Simulation summary

Crystal & Space group & System & Functional & Remark & Result \\
\hline
C & Fd-3m & Se on C's site, in its lowest form at each charge & DFT (r2SCAN) & - & relaxation volume (charge 0) 13.3 Å³; slope of the formation energy with tensile biaxial strain in the (001) plane (charge 0) -670 meV/%; slope of the formation energy with tensile strain under uniaxial stress along [110] (charge 0, minimum over orientations) -448 meV/%; slope of the formation energy with tensile strain under uniaxial stress along [110] (charge 0, maximum over orientations) -213 meV/% \\
amorphous In-Ga-Zn oxide (In:Ga:Zn = 4:1:1) & - & O atom (bonded to 3 In and 1 Zn; 3.90 Å from the defect) at an O vacancy holding two H (charge 0; as two H on metals; the missing O was bonded to 3 In and 1 Ga; nearest metals In at 2.2 Å, In at 2.2 Å, In at 2.2 Å, Ga at 2.3 Å and In at 3.1 Å) & DFT (r2SCAN) & not checked against measurements; a learned potential made the glass; with the core hole its sign may differ & initial-state O 1s binding-energy shift (relative to its element's mean in the defect-free film) 0.14 eV; initial-state O 1s binding-energy shift (relative to the same atom without the defect) 0.20 eV \\
gaseous SiF3(OAc) & - & name: (acetato)trifluorosilane & binary-encounter-Bethe (BEB) theory on Hartree-Fock orbitals with an ωB97M-V threshold & not checked against measurements & total electron-impact ionization cross section at 100 eV 10.9 Å²; total electron-impact ionization cross section at 200 eV 9.81 Å²; total electron-impact ionization cross section at 500 eV 6.35 Å²; total electron-impact ionization cross section at 1000 eV 4.00 Å² \\
a-Al2O3 with an OH site density of 7.2 sites/nm² & - & reaction O-H* + Ru(EtCp)2 → O-Ru(EtCp)* + EtCpH (Ru(EtCp)2 = bis(ethylcyclopentadienyl)ruthenium) at a full inhibitor layer of acetic acid (bound by AcOH + OH* → C2H3O2* + H2O; 5.4 per nm²), less one molecule per cell,, supercell area of 1.11 nm² & rev-vdW-DF2//r²SCAN+rVV10 & not checked against measurements; one patch of a glass that a learned potential made; the reference layer relaxed to a lower form; the slab has a lower form & reaction energy (from the separated reactants to the adsorbed products) 1.29 eV; reaction energy (from the separated reactants to the separated products) 1.98 eV \\
a-In–Ga–Zn–O with cation ratio In:Ga:Zn = 5:1:6 & - & O atom (bonded to 1 In, 1 Ga and 2 Zn at 1.88 to 2.15 Å), pristine structure from quench run 2 & LAK on r²SCAN geometries & such values missed their lab check; a learned potential made the glass & quadrupole coupling C_Q of ¹⁷O 1.66 MHz \\
chain-C6 adsorbed on Al/Ni-terminated NiAl(110) & - & chain-C6: a chain of bare carbon atoms & rev-vdW-DF2 & this method missed its lab check & formation energy (against CH4(g) and H2(g)) 11.66 eV \\
SiF3CH3 adsorbate on Ru/Si-terminated RuSi(110) in the CsCl structure & - & - & r²SCAN+rVV10//rev-vdW-DF2 & the same calculation in rev-vdW-DF2 missed its lab check & adsorption energy (negative if bound) -0.35 eV; formation energy (against CH4(g), SiH4(g), HF(g) and H2(g)) -4.47 eV \\
gas-phase dissociative electron attachment e⁻ + PhOMe → OPh⁻ + CH3 & - & parent molecule: anisole & PBE0-D3(BJ)//ωB97X-D3(BJ) & not checked against measurements & thermochemical threshold energy at 0 K 0.48 eV \\